Simulation summary

[GGA-PBEsol] Mo (Im-3m): Poisson's ratio (Voigt–Reuss–Hill average) = 0.300, longitudinal wave velocity of the polycrystalline aggregate = 6.593 km/s, polycrystalline transverse sound velocity = 3.522 km/s, Debye temperature from elastic constants = 471.5 K [lab value: Poisson's ratio 0.321 (bcc, 293 K), longitudinal speed of sound 6.3 km/s, transverse speed of sound 3.48 km/s, Debye temperature 440 K (calorimetric, enriched isotope Mo-100, ac calorimetry)]